{"formula": "Cd₃Zn₃S₂Se₄", "sg": "Pm", "case": "(001) plane strained biaxially by +1.6%", "xc": "GGA-PBEsol", "computed electronic band gap [eV]": 0.7}
{"formula": "Nb₂MnIn", "sg": "P4/mmm", "case": "(001) plane strained biaxially by -1%", "xc": "WC", "DOS within ~0.2 eV of EF [states/eV per atom]": 0.767, "avg. Fermi velocity vF [10⁵ m/s]": 3.380}
{"formula": "CaPbCu₄O₆", "sg": "Pmm2", "xc": "MACE-MPA-0 (machine-learned potential)", "heat of formation [eV per atom]": -1.1}
{"formula": "CrRu₂MoN₄", "sg": "P-3m1", "xc": "r²SCAN", "average volume per atom [Å³ per atom]": 10}